When the W_Sn defect in SnCu3 [P6_3/mmc] (25% W doping) is calculated with r²SCAN, the cell length a is 5.391 Å, the unit-cell parameter c is 4.330 Å, the doped-site bond distance d_avg, averaged over the 12 nearest neighbours is 2.673 Å and the volumetric strain based on volume per atom is -3.010 %. When the Ga_Cd defect (site 1 of 2) in Cd3MgTe4 [Pmm2] (substituted fraction x = 1/12) is calculated with DFT-LDA, the calculated largest eigenvalue gap in the neighborhood of the Fermi level is 0.666 eV and the calculated ε(lowest unoccupied) − ε(highest occupied) is 0.000 eV. We ran r2SCAN-L on CdMgSe2 [Cm] and found that its calculated minimum direct band gap is 1.824 eV. We ran r²SCAN on the C_N defect (site 2 of 2) in Ga4N3P [I-42m] (8.33% C doping) (remark: doubtful) and found that its total magnetization of the cell is 0.333 μ_B and its maximum site-projected spin moment is 0.114 μ_B. We ran DFT-LDA on Ru substituting for Se (site 2 of 2) in gamma-GaSe [R3m] (1 in 14) (remark: doubtful: it includes the strain energy of another functional's geometry) and found that its substitutional energy is 4.62 eV. We ran mBEEF on the (101) surface of BaZnTiSe4 [P4/nbm] (9.6 Å film) and found that its CBM depth below vacuum is 3.77 eV. When the (100) surface plane of Ag8Ge [I4/mmm] (thickness t = 12.9 Å) is calculated with DFT-LDA, the calculated energy band gap is 0.00 eV. We ran r2SCAN+rVV10 on H2MnAsO5 [C2/c] (remark: not the ground state) and found that its calculated largest eigenvalue gap in the neighborhood of the Fermi level is 1.218 eV and its calculated ε(lowest unoccupied) − ε(highest occupied) is 1.218 eV. When Si substituting for Ge in ScNi9Ge2 [P4/mmm] (1 in 8) is calculated with GGA-PBEsol, the DOS near E_F (about ±0.4 eV) is 0.790 states/eV per atom. We ran r2SCAN+rVV10 on the (001) surface plane of RbSb [P2_12_12_1] (thickness t = 12.7 Å) and found that its E_surf is 0.25 J/m². When VAl2O5 [Cmcm] is calculated with r2SCAN+D3(BJ)-ATM, the magnetic moment per atom is 0.12 μB/atom. We ran HSE06+D3(BJ) on Pt2SnSTe3Se2 [Cm] and found that its calculated energy band gap is 0.00 eV. When the Pb_Al defect (5-fold site) in Al3Ag2La2 [C2/m] (substituted fraction x = 1/12) is calculated with r²SCAN, the substitutional energy is 0.13 eV. We ran HSE on PtFeTi2Sb2 [I-42d] and found that its cell volume per atom is 18.0 Å3/atom. We ran PET-OMat-S (machine-learned potential) on GaAlRu8TaZr5 [P2/m] and found that its modulus of rigidity (Hill average) is 87.80 GPa, its VRH-averaged elastic modulus E is 228.1 GPa, its highest Γ-point phonon frequency of the simulation cell is 296.1 cm⁻¹, its formation energy referenced to the P2/m phases of Zr5TaRu8Ga2 and Zr5TaRu8Al2 is -0.437 meV/atom, its ν_H is 0.299 and its longitudinal sound speed in the polycrystalline material is 5.595 km s⁻¹. We ran BEEF-vdW on a neutral Pd vacancy (site 2 of 4) in MoPd9Ag2 [P4/mmm] (24-atom cell, from the pure elements) (remark: doubtful: it includes the strain energy of another functional's geometry) and found that its formation energy is 0.77 eV.